Simulation summary

Q: What does LAK on r2SCAN geometries give for a Ga atom (bonded to 4 O; 3.20 Å from the defect) at interstitial H (charge -1; as a hydroxyl; nearest metals Ga at 2.3 Å, Ga at 2.4 Å, Ga at 2.6 Å, Ga at 2.7 Å and Ga at 2.8 Å) in a-InGaZnO (In:Ga:Zn = 1:4:1) (remark: such values missed their lab check; a learned potential made the glass; metals trap two of the electrons, and in HSE06 such forms are almost never as stable as charge +1; includes a lasting rearrangement of the glass)?
A: The C_Q(⁷¹Ga) is 20.4 MHz.

Q: What does rev-vdW-DF2//r2SCAN+rVV10 give for Si2H6 on Si(100)-(2×1) where every dimer carries one NH2 on one atom and one H on the other, the NH2 always on the same side of the row (molecular adsorption, coverage 0.85 nm⁻²) (remark: not checked against measurements; at best metastable, as a reacted form is lower in r2SCAN+rVV10)?
A: The binding energy to the surface (negative if bound) is -0.30 eV.

Task: estimate the RPBE//rev-vdW-DF2 result for MoO2Br2* on tetragonal MoSi2(110) (Mo/Si termination) (remark: the same calculation in rev-vdW-DF2 missed its lab check on binding energies).
Answer: ΔG_ads (harmonic approximation, 200 °C, 10 Pa) -0.68 eV, ΔG_ads (harmonic approximation, 300 °C, 10 Pa) -0.38 eV and ΔG_ads (harmonic approximation, 400 °C, 10 Pa) -0.09 eV

Task: estimate the harmonic transition-state theory on r2SCAN+rVV10//rev-vdW-DF2 result for the reaction Ru(chd)(CO)3* → Ru(cyclo[CH2CHCHCHCHCH])(CO)3* + H* on Ru(10-15) precovered with 1.2 chd per nm² (1.69 nm² cell, chd: 1,3-cyclohexadiene) (remark: the same calculation in rev-vdW-DF2 missed its lab check on clean surfaces' barriers; no saddle, as the path falls straight to the products; may be too fast, as any rise to the separated fragments isn't counted).
Answer: log10 of the reactive sticking coefficient at 300 °C, neglecting site blocking by the layer 0.0

Task: estimate the r²SCAN result for N_O near the SiO2/Al0.25Ga0.75N polar-face interfaces (a-SiO2, 5.6 Å from interface 1 on metal-polar Al0.25Ga0.75N(0001), site with 2 Si neighbours) (remark: one site in one model; the same calculation in HSE06 missed its lab check).
Answer: effective correlation energy U_eff at charge state 0 2.13 eV

Q: What does r²SCAN give for an In atom (bonded to 6 O; 3.97 Å from the defect) at an O vacancy (charge 0; the missing O was bonded to 1 In and 3 Zn; nearest metals In at 1.5 Å, Zn at 1.9 Å, Zn at 2.2 Å, Zn at 2.9 Å and Zn at 3.3 Å) in amorphous In-Zn oxide (In:Zn = 1:1) (remark: such values missed their lab check, which had only other elements; a learned potential made the glass)?
A: The indium-115 quadrupolar coupling C_Q is -27 MHz and the asymmetry parameter η of the electric field gradient tensor is 0.41.

Q: What does r2SCAN+rVV10 give for a single indium adatom at the B-type step edge, with its triangular microfacet, on aluminum (111) (remark: this method missed its lab check on metal adatoms)?
A: The E_ads at the step foot (vs. free atom, negative = bound) is -2.838 eV.

Task: estimate the r2SCAN on r2SCAN+rVV10 geometries result for a surface Ni atom (bonded to 4 Si, and to Ti of the adsorbate; 0.1 Å below the adsorbate-free surface's top heavy atom) beside intact adsorbed Ti(OMe)4 on clean NiSi(010) slab (Miller indices referred to the Pnma cell with b shortest) (adsorption density 0.89 nm⁻²) (remark: the thin slab distorts; the surface is metastable, as it has a lower form; partly dissociated, with a bond stretched by over 18%).
Answer: ground-state QTAIM charge of Ni -0.80 e and final-state partial charge on Ni from Bader analysis, including the charge of the core hole -0.40 e

Q: What does HSE06 ΔSCF give for a Hf atom (bonded to 6 O at 2.00 to 2.27 Å; 3.1 Å from the defect's centre; 4.4 Å into the amorphous HfO2 from the interface) at an O vacancy (charge +2; 5.5 Å into the amorphous HfO2 from the interface) in a stack of amorphous HfO2 on amorphous In3GaZn2O8 (remark: atoms' shifts narrowly missed their lab check; one small model of the interface; includes a wider rearrangement of the stack; atoms move off their sites; the frozen core made Hf's shifts 21% too large in test molecules; not converged with the cell's size)?
A: The Hf 4f XPS peak shift toward higher binding energy from the average position inside the amorphous HfO2 before the defect is introduced is 0.49 eV.

Task: estimate the r²SCAN result for an O atom (bonded to 2 Ga and 1 Zn; 3.03 Å from the defect) at interstitial H (charge +1; as a hydroxyl; nearest metals Ga at 2.3 Å, Ga at 2.5 Å, Ga at 2.5 Å, Ga at 2.9 Å and Zn at 3.0 Å) in a-InGaZnO (In:Ga:Zn = 2:3:1) (remark: not checked against measurements; a learned potential made the glass; includes a lasting rearrangement of the glass; without the cell's charged background, about 0.2 eV higher per unit of positive charge; with the core hole its sign may differ).
Answer: O 1s binding energy shift without final-state effects, relative to the O average in the defect-free film 0.36 eV and initial-state chemical shift of the O 1s XPS binding energy from the same atom's defect-free value 0.26 eV

Task: estimate the r²SCAN result for a Ga atom (with a share of the trapped electrons; neighbours O at 1.94, 1.95 and 1.97 Å; nearest metal Zn at 2.44 Å; 1.47 Å from the defect) at an O vacancy with one H 3.4 Å away (charge -1; as H on metal; the missing O was bonded to 3 In and 1 Ga; the metals nearest to the vacant site are Ga at 1.5 Å, Zn at 1.9 Å, Ga at 2.2 Å, Zn at 3.2 Å and Ga at 3.3 Å) in amorphous InGaZnO4 (a-InGaZnO4) (remark: a learned potential made the glass; metals trap two of the electrons, and in HSE06 such forms are almost never as stable as charge +1).
Answer: defect-induced increase in the s-electron population of the atom's sphere 0.11

Task: estimate the rev-vdW-DF2 result for the surface reaction CH3N(CH3)CHCH_ads → N(CH3)2_ads + C2H2_ads on NiAl(100), Al termination (remark: this method missed its lab check).
Answer: activation energy (E_a) relative to the adsorbed reactant state 0.60 eV

Task: estimate the HSE result for C on S's site next to W on Mo's site in 2H-MoS2 (P63/mmc) (2H polytype, at the measured lattice, charge 0, Cs symmetry, local vibrational mode: the 2nd highest of 3).
Answer: harmonic vibrational wavenumber 630 cm⁻¹

Task: estimate the r²SCAN result for nitrogen substituting for oxygen neighboring calcium substituting for zirconium in m-zirconia (charge +3, at a 3-fold site of O, C1 symmetry, atom: the defect's N, with 2 O and 2 Zr as neighbours) (remark: the structure may be metastable in r2SCAN).
Answer: single-atom spring constant k_max along the stiffest direction with all other atoms clamped 60.5 eV/Å², intermediate principal value of the onsite force-constant tensor Φ_ii (all other atoms clamped) 47.9 eV/Å² and lowest eigenvalue of the single-atom Hessian (all other atoms frozen) 10.3 eV/Å²

Task: estimate the r²SCAN result for an O atom (bonded to 2 In and 2 Zn; to 1 In and 3 Zn without the defect; 3.59 Å from the defect) at interstitial H (charge -1; as a hydroxyl; nearest metals Zn at 2.5 Å, Zn at 2.6 Å, Zn at 2.7 Å, Zn at 2.8 Å and Zn at 2.9 Å) in amorphous In-Zn oxide (In:Zn = 1:2) (remark: such values missed their lab check; a learned potential made the glass; it may ionize in a larger cell; metals trap two of the electrons, and in HSE06 such forms are almost never as stable as charge +1; includes a lasting rearrangement of the glass).
Answer: nuclear quadrupole coupling constant C_Q of ¹⁷O 1.41 MHz and asymmetry parameter η of the electric field gradient tensor 0.21

Task: estimate the r2SCAN+rVV10 result for the band of the antisymmetric Si-C stretch of CH3 bonded to Si (mixed with the rock of CH3 bonded to Si; one mode per cell) at the reacting site before the step O-SiMe3* + MgCp2 → O-Mg(C5H5)* + Si(C5H5)Me3 (earlier: SiMe3(NMe2) binds at O-H and loses NMe2 as HNMe2) on α-cristobalite SiO2(101) with 4.9 single silanols per nm² (1.6 nm² cell).
Answer: average bond length for the stretching mode 1.860 Å and longitudinal Cartesian force constant between the bonded atoms 15.3 eV/Å²